We ran r²SCAN-D4/SMD//B3LYP-D4 with no outer waters and a literature proton hydration energy on the aqueous equilibrium [WO2(C6H4O2)(OH)(H2O)]⁻ ⇌ [WO3(C6H4O2)(H2O)]²⁻ + H⁺ (ligand, in any protonation state: catecholate) (remark: the same calculation in ωB97M-V/SMD missed its lab check; the method's mean absolute error on like measurements is 4.0 log units) and found that its acidity constant pK_a at 25 °C is 11.1.

We ran ωB97M-V/SMD//B3LYP-D4 with 12 explicit outer waters plus a DLPNO-CCSD(T) correction found without them on C5H2F6O2(aq) ⇌ H⁺(aq) + C5HF6O2⁻(aq) (ligand, in any protonation state: hexafluoroacetylacetonate) (remark: the method's mean absolute error on like measurements is 1.0 log units) and found that its acidity constant pK_a at 25 °C is -1.2.

When the ionization of [Sn(OH)2(H2O)4]²⁺ in water to H⁺ and the conjugate base [Sn(OH)3(H2O)3]⁺ is calculated with r²SCAN-D4/SMD//B3LYP-D4 with no outer waters and a literature proton hydration energy (remark: the same calculation in ωB97M-V/SMD missed its lab check; the method's mean absolute error on like measurements is 4.0 log units), the acidity constant pK_a at 25 °C is -5.8.

We ran DLPNO-CCSD(T)/CBS//B3LYP-D4 plus ωB97M-V/SMD solvation with no outer waters and a literature proton hydration energy on the aqueous-phase deprotonation step [TiCl(OH)3(H2O)2] → [TiCl(OH)4]⁻ + H2O + H⁺ (remark: the same calculation in ωB97M-V/SMD missed its lab check; the method's mean absolute error on like measurements is 4.4 log units) and found that its acidity constant pK_a at 25 °C is 4.2.

When the ionization equilibrium [MoO3F(H2O)2]⁻ ⇌ H⁺ + [MoO3F(OH)(H2O)]²⁻ in water is calculated with PBE0-D3(BJ)/SMD//B3LYP-D4 with 12 explicit outer waters (remark: the same calculation in ωB97M-V/SMD missed its lab check; the method's mean absolute error on like measurements is 2.2 log units), the acidity constant pK_a at 25 °C is 7.6.

We ran r²SCAN-D4/SMD//B3LYP-D4 with no outer waters and a literature proton hydration energy on the reaction [Si(C3H2O4)(OH)3]⁻ + H2O ⇌ [Si(C3H2O4)(OH)4]²⁻ + H⁺ in aqueous solution (ligand, in any protonation state: malonate) (remark: the same calculation in ωB97M-V/SMD missed its lab check; the method's mean absolute error on like measurements is 4.0 log units) and found that its acidity constant pK_a at 25 °C is 8.3.

When the reaction [SiF3(OH)2]⁻ + H2O ⇌ [SiF3(OH)3]²⁻ + H⁺ in aqueous solution is calculated with r²SCAN-D4/SMD//B3LYP-D4 with 12 explicit outer waters (remark: the same calculation in ωB97M-V/SMD missed its lab check; the method's mean absolute error on like measurements is 2.6 log units), the acidity constant pK_a at 25 °C is 10.1.

When the dissociation of aqueous [Sb(C6H4O2)(OH)(H2O)] into H⁺ and [Sb(C6H4O2)(OH)2]⁻ (ligand, in any protonation state: catecholate) is calculated with r²SCAN-D4/SMD//B3LYP-D4 with no outer waters and a literature proton hydration energy (remark: the same calculation in ωB97M-V/SMD missed its lab check; the method's mean absolute error on like measurements is 4.0 log units), the acidity constant pK_a at 25 °C is 7.2.

We ran PBE0-D3(BJ)/SMD//B3LYP-D4 with no outer waters and a literature proton hydration energy on the aqueous equilibrium [Hg(OH)2(H2O)] ⇌ [Hg(OH)3]⁻ + H⁺ (remark: the same calculation in ωB97M-V/SMD missed its lab check; the method's mean absolute error on like measurements is 4.1 log units) and found that its acidity constant pK_a at 25 °C is 22.6.

When C4H5NO2(aq) ⇌ H⁺(aq) + C4H4NO2⁻(aq) (ligand, in any protonation state: succinimidate) is calculated with ωB97M-V/C-PCM//B3LYP-D4 with no outer waters and a literature proton hydration energy (remark: the same calculation in ωB97M-V/SMD missed its lab check), the acidity constant pK_a at 25 °C is 13.3.

We ran ωB97M-V/SMD//B3LYP-D4 with 12 explicit outer waters on [WO2(H3SiO4)(OH)(H2O)2](aq) ⇌ [WO3(H3SiO4)]⁻(aq) + 2 H2O + H⁺(aq) (ligand, in any protonation state: silicate) (remark: this method missed its lab check; the method's mean absolute error on like measurements is 1.6 log units) and found that its acidity constant pK_a at 25 °C is 3.4 and its standard Gibbs energy of reaction (Δ_rG°) at 25 °C is 19.2 kJ mol⁻¹.

We ran ωB97M-V/SMD//B3LYP-D4 with no outer waters and a literature proton hydration energy on the aqueous equilibrium [GeCl4(OH)(H2O)]⁻ ⇌ [GeCl4(OH)2]²⁻ + H⁺ (remark: this method missed its lab check; the method's mean absolute error on like measurements is 4.1 log units) and found that its acidity constant pK_a at 25 °C is 2.8 and its standard Gibbs energy of reaction (Δ_rG°) at 25 °C is 15.8 kJ mol⁻¹.

We ran PBE0-D3(BJ)/SMD//B3LYP-D4 with no outer waters and a literature proton hydration energy on the reaction [Co(C2H8N2)(H2O)4]²⁺ ⇌ [Co(C2H8N2)(OH)(H2O)2]⁺ + H2O + H⁺ in aqueous solution (ligand, in any protonation state: ethylenediamine) (remark: the same calculation in ωB97M-V/SMD missed its lab check; the method's mean absolute error on like measurements is 4.1 log units) and found that its acidity constant pK_a at 25 °C is 11.9.

We ran LC-ωPBE-D3(BJ)/SMD//B3LYP-D4 with no outer waters and a literature proton hydration energy on the ionization equilibrium [CrO2(O2)(OH)]⁻ ⇌ H⁺ + [CrO3(O2)]²⁻ in water (ligand, in any protonation state: peroxide) (remark: the same calculation in ωB97M-V/SMD missed its lab check; the method's mean absolute error on like measurements is 4.1 log units) and found that its acidity constant pK_a at 25 °C is 19.2.

We ran ωB97M-V/SMD//B3LYP-D4 with 12 explicit outer waters plus a DLPNO-CCSD(T) correction found without them on the aqueous equilibrium [Sc(NH3)(H2O)7]³⁺ ⇌ [Sc(NH3)(OH)(H2O)4]²⁺ + 2 H2O + H⁺ (remark: the same calculation in ωB97M-V/SMD missed its lab check; the method's mean absolute error on like measurements is 1.9 log units) and found that its acidity constant pK_a at 25 °C is 1.4.

When the ionization of [AlCl(H2O)5]²⁺ in water to H⁺ and the conjugate base [AlCl(OH)(H2O)4]⁺ is calculated with r²SCAN-D4/SMD//B3LYP-D4 with no outer waters and a literature proton hydration energy (remark: the same calculation in ωB97M-V/SMD missed its lab check; the method's mean absolute error on like measurements is 4.0 log units), the acidity constant pK_a at 25 °C is -0.2.

When the ionization equilibrium [AsO2(HO2)(OH)]⁻ ⇌ H⁺ + [AsO3(HO2)]²⁻ in water (ligand, in any protonation state: peroxide) is calculated with ωB97M-V/SMD//B3LYP-D4 with 12 explicit outer waters (remark: this method missed its lab check; the method's mean absolute error on like measurements is 1.6 log units), the acidity constant pK_a at 25 °C is 7.4 and the standard Gibbs energy of reaction (Δ_rG°) at 25 °C is 42.1 kJ mol⁻¹.

When the dissociation of aqueous [NbO(C2H4NO2)(OH)2(H2O)] into H⁺ and [NbO(C2H4NO2)(OH)3]⁻ (ligand, in any protonation state: glycinate) is calculated with r²SCAN-D4/SMD//B3LYP-D4 with 12 explicit outer waters (remark: the same calculation in ωB97M-V/SMD missed its lab check; the method's mean absolute error on like measurements is 2.6 log units), the acidity constant pK_a at 25 °C is 2.9.

When aqueous-phase dissociation according to [VOF(OH)(H2O)3]⁺ ⇄ H⁺ + [VOF(OH)2] + 2 H2O is calculated with r²SCAN-D4/SMD//B3LYP-D4 with 12 explicit outer waters (remark: the same calculation in ωB97M-V/SMD missed its lab check; the method's mean absolute error on like measurements is 2.6 log units; a species often fell apart among outer waters), the acidity constant pK_a at 25 °C is -2.6.

When the aqueous equilibrium [MoO(OH)(H2O)4]²⁺ ⇌ [MoO(OH)2(H2O)3]⁺ + H⁺ is calculated with LC-ωPBE-D3(BJ)/SMD//B3LYP-D4 with no outer waters and a literature proton hydration energy (remark: the same calculation in ωB97M-V/SMD missed its lab check; the method's mean absolute error on like measurements is 4.1 log units), the acidity constant pK_a at 25 °C is -5.6.

When the aqueous equilibrium [VO2F2]⁻ + H2O ⇌ [VO2F2(OH)]²⁻ + H⁺ is calculated with LC-ωPBE-D3(BJ)/SMD//B3LYP-D4 with no outer waters and a literature proton hydration energy (remark: the same calculation in ωB97M-V/SMD missed its lab check; the method's mean absolute error on like measurements is 4.1 log units), the acidity constant pK_a at 25 °C is 19.0.

We ran PBE0-D3(BJ)/SMD//B3LYP-D4 with 12 explicit outer waters on the aqueous equilibrium [WO2(C2H4NO2)(OH)(H2O)] ⇌ [WO2(C2H4NO2)(OH)2]⁻ + H⁺ (ligand, in any protonation state: glycinate) (remark: the same calculation in ωB97M-V/SMD missed its lab check; the method's mean absolute error on like measurements is 2.2 log units) and found that its acidity constant pK_a at 25 °C is 1.7.

When the aqueous equilibrium [Bi(H2O)8]³⁺ ⇌ [Bi(OH)(H2O)5]²⁺ + 2 H2O + H⁺ is calculated with PBE0-D3(BJ)/SMD//B3LYP-D4 with 12 explicit outer waters (remark: the same calculation in ωB97M-V/SMD missed its lab check; the method's mean absolute error on like measurements is 2.2 log units), the acidity constant pK_a at 25 °C is 0.8.

When the aqueous equilibrium [Cd(H2PO4)(H2O)5]⁺ ⇌ [Cd(HPO4)(H2O)5] + H⁺ (ligand, in any protonation state: phosphate) is calculated with ωB97M-V/SMD//B3LYP-D4 with no outer waters and a literature proton hydration energy (remark: this method missed its lab check; the method's mean absolute error on like measurements is 4.1 log units), the acidity constant pK_a at 25 °C is 5.6 and the standard Gibbs energy of reaction (Δ_rG°) at 25 °C is 31.8 kJ mol⁻¹.